Within HSE06 on r2SCAN+rVV10 geometries, antipolar orthorhombic (Pbca) Hf0.5Zr0.5O2 (clamped to the polar phase's (011) plane at +3% biaxial strain, in its own lowest orientation, one quasi-random Hf16Zr16O64 cell) (remark: not checked against measurements) is found to have an energy referenced to the polar Pca21 film of 16.8 meV per formula unit. Within DFT-LDA, monoclinic (P21/c) HfO2 with Sc on 6.25% of the cation sites and compensating vacancies on 1.56% of the O sites (clamped to the polar phase's (111) plane at 0% biaxial strain, in its own lowest orientation, one quasi-random Hf30Sc2O63 cell) (remark: not checked against measurements; the monoclinic phase is strongly distorted) is found to have an energy referenced to the polar Pca21 film of 53.7 meV per formula unit. N-doped m-Hf$_{0.5}$Zr$_{0.5}$O$_{2}$ (P21/c), 3.12% of anion sites substituted, with 1.56% compensating O vacancies (in-plane cell vectors of the polar phase's (001) plane scaled by 0% biaxial strain, own orientation of lowest energy, one special quasi-random Hf$_{16}$Zr$_{16}$O$_{61}$N$_{2}$ cell) was studied in r2SCAN+rVV10 (remark: not checked against measurements), where its energy referenced to the polar Pca21 film equals -42.5 meV per formula unit. Within HSE06 on r2SCAN+rVV10 geometries, polar orthorhombic (Pca21) Hf$_{0.5}$Zr$_{0.5}$O$_{2}$ with Ba on 3.12% of the cation sites and compensating vacancies on 1.56% of the O sites (in-plane cell vectors of the polar phase's (001) plane scaled by 0% biaxial strain, own orientation of lowest energy, one special quasi-random Zr$_{16}$Hf$_{15}$BaO$_{63}$ cell) (remark: not checked against measurements) is found to have an energy referenced to the polar Pca21 film of 0.0 meV per formula unit. HfO$_{2}$ (polar orthorhombic, No. 29) doped with Y and Ta on 6.25% and 6.25% of the cation sites respectively (in-plane cell vectors of the polar phase's (001) plane scaled by -2% biaxial strain, own orientation of lowest energy, one special quasi-random Hf$_{28}$Y$_{2}$Ta$_{2}$O$_{64}$ cell) was studied in DFT (PBEsol) (remark: not checked against measurements), where its energy referenced to the polar Pca21 film equals -22.7 meV per formula unit. polar orthorhombic (Pca21) HfO2 with La on 6.25% of the cation sites and compensating vacancies on 1.56% of the O sites (clamped to the polar phase's (001) plane at 0% biaxial strain, in its own lowest orientation, one quasi-random Hf30La2O63 cell) was studied in r2SCAN meta-GGA (remark: not checked against measurements), where its energy referenced to the polar Pca21 film equals 0.0 meV per formula unit. Within HSE06 on r2SCAN+rVV10 geometries, Ti-doped orthorhombic Pbcn Hf$_{0.5}$Zr$_{0.5}$O$_{2}$ with 12.5% of cation sites doped (in-plane cell vectors of the polar phase's (001) plane scaled by -2% biaxial strain, own orientation of lowest energy, one special quasi-random Hf$_{14}$Zr$_{14}$Ti$_{4}$O$_{64}$ cell) (remark: not checked against measurements) is found to have an energy referenced to the polar Pca21 film of -62.1 meV per formula unit. t-Hf$_{0.5}$Zr$_{0.5}$O$_{2}$:Ga (P42/nmc) with 12.5% Ga on the cation sublattice and 3.12% charge-compensating V_O on the O sublattice (in-plane cell vectors of the polar phase's (001) plane scaled by 0% biaxial strain, own orientation of lowest energy, one special quasi-random Hf$_{14}$Zr$_{14}$Ga$_{4}$O$_{62}$ cell) was studied in HSE06 on r2SCAN+rVV10 geometries (remark: the same calculation in r2SCAN+rVV10 missed its lab check; the tetragonal cell is distorted, and is tetragonal only on average), where its energy referenced to the polar Pca21 film equals -16.5 meV per formula unit. HfO$_{2}$ (polar orthorhombic, No. 29) doped with La and Nb on 6.25% and 6.25% of the cation sites respectively (in-plane cell vectors of the polar phase's (001) plane scaled by -2% biaxial strain, own orientation of lowest energy, one special quasi-random Hf$_{28}$La$_{2}$Nb$_{2}$O$_{64}$ cell) was studied in HSE06 on r2SCAN+rVV10 geometries (remark: not checked against measurements), where its energy referenced to the polar Pca21 film equals -31.0 meV per formula unit. Within DFT (PBEsol), Ti-doped orthorhombic Pbcn HfO$_{2}$ with 12.5% of cation sites doped (in-plane cell vectors of the polar phase's (111) plane scaled by +2% biaxial strain, own orientation of lowest energy, one special quasi-random Hf$_{28}$Ti$_{4}$O$_{64}$ cell) (remark: not checked against measurements) is found to have an energy referenced to the polar Pca21 film of 16.6 meV per formula unit. Within DFT (PBEsol), t-Hf$_{0.5}$Zr$_{0.5}$O$_{2}$:Zn (P42/nmc) with 3.12% Zn on the cation sublattice and 1.56% charge-compensating V_O on the O sublattice (in-plane cell vectors of the polar phase's (001) plane scaled by 0% biaxial strain, own orientation of lowest energy, one special quasi-random Zr$_{16}$Hf$_{15}$ZnO$_{63}$ cell) (remark: the same calculation in r2SCAN+rVV10 missed its lab check) is found to have an energy referenced to the polar Pca21 film of 36.9 meV per formula unit. Hf$_{0.5}$Zr$_{0.5}$O$_{2}$ (polar orthorhombic, No. 29) doped with Y and Ta on 6.25% and 6.25% of the cation sites respectively (in-plane cell vectors of the polar phase's (001) plane scaled by 0% biaxial strain, own orientation of lowest energy, one special quasi-random Hf$_{14}$Zr$_{14}$Y$_{2}$Ta$_{2}$O$_{64}$ cell) was studied in DFT (PBEsol) (remark: not checked against measurements), where its energy referenced to the polar Pca21 film equals 0.0 meV per formula unit. monoclinic (P21/c) ZrO2 with Ga on 6.25% of the cation sites and compensating vacancies on 1.56% of the O sites (clamped to the polar phase's (001) plane at 0% biaxial strain, in its own lowest orientation, one quasi-random Zr30Ga2O63 cell) was studied in r2SCAN meta-GGA (remark: not checked against measurements), where its energy referenced to the polar Pca21 film equals -32.7 meV per formula unit. Within HSE06 on r2SCAN+rVV10 geometries, polar orthorhombic (Pca21) HfO$_{2}$ with Y on 6.25% of the cation sites and compensating vacancies on 1.56% of the O sites (in-plane cell vectors of the polar phase's (111) plane scaled by -1% biaxial strain, own orientation of lowest energy, one special quasi-random Hf$_{30}$Y$_{2}$O$_{63}$ cell) (remark: not checked against measurements) is found to have an energy referenced to the polar Pca21 film of -0.3 meV per formula unit.